DFT results

crystal & space group & case & theory & remark & result \\
\hline
HfNb$_3$Se$_6$ & R-3 & - & DFT-HSE06 & - & crystallographic density D$_x$ 6.482 g cm⁻³; mean nearest-neighbor separation 2.564 Å; lattice constant a 9.642 Å; unit-cell edge length c 17.77 Å; average Se-site bond length (first coordination sphere) 2.655 Å \\
HfIn$_2$Pt$_2$ & C2/m & - & MACE-MPA-0 (machine-learned potential) & - & highest zone-center phonon frequency of the computed cell 164.0 1/cm; enthalpy of mixing ΔH$_{mix}$ from the P-3m1 end members Hf$_3$Pt$_2$ and In$_3$Pt$_2$ -103.4 meV atom⁻¹ \\
CaMgHfZrN4 & P2/m & - & DFT-r2SCAN & - & volume per atom 12.3 Å^3/atom \\
NaCuSe & Cmcm & at 2 GPa & r2SCAN+D3(BJ)-ATM & without LO-TO splitting & top zone-centre optical mode 320 1/cm \\
GaBiS$_2$ & P2/c & - & SCAN & doubtful: it includes the strain energy of another functional's geometry & ΔE$_f$ -0.47 eV/atom \\
HfW$_2$Si$_6$ & C222 & - & DFT-PBEsol & - & G$_{Hill}$ 145.3 GPa; modulus of elasticity (Hill average) 350.6 GPa; ν$_{VRH}$ 0.206; polycrystalline longitudinal sound velocity 6.466 km/s; v$_t$ (polycrystal) 3.932 km/s; elastic-constant Debye temperature T$_D$ 536.2 K \\
SrAg$_2$Ga & R-3m & uniaxially strained by -1.6% along [1-100] & DFT-r2SCAN & - & volume per atom 24.3 Å^3/atom \\
In4P2AsSb & P-4m2 & - & MGGAC & - & hole eff. mass (directional harmonic avg.) 0.190 mₑ \\
H$_4$SnP$_2$F$_2$ & C2/m & -3% equibiaxial strain in (001) & r2SCAN+D3(BJ) & without LO-TO splitting & top zone-centre optical mode 2492 1/cm \\
Ti2Mo & Cmcm & - & MACE-MPA-0 (machine-learned potential) & - & minimum optical phonon frequency ω$_{min}$ at the Γ point (imaginary modes negative) 103.6 1/cm \\
CdAl4As4Te & R3m & - & optB86b-vdW & - & hole eff. mass (directional harmonic avg.) 0.330 mₑ \\
SrCaAg2Cu2Si4 & C222 & - & DFT (LDA) & - & volume per atom 17.3 Å^3/atom \\
MgIn$_2$SeS$_3$ & P1 & uniaxially strained by +1.2% along [100] & DFT-r2SCAN & - & maximum first-shell S–neighbour separation r$_{max}$ 2.488 Å; mean ε$_{trans}$ -0.434 % \\
Ag$_2$In & Cmcm & - & SevenNet-0 (machine-learned potential) & without LO-TO splitting & top zone-centre optical mode 131 1/cm \\
Ti$_2$Cu$_2$InGa & P-6m2 & - & DFT-r2SCAN & - & ΔE$_f$ -0.23 eV/atom \\
tetragonal Ag2 Al4 Mo1 Nb1 & P$\bar{4}$m2 & - & PET-OMat-S (machine-learned potential) & - & single-crystal elastic constant C44 57.91 GPa; ν$_{VRH}$ 0.310 \\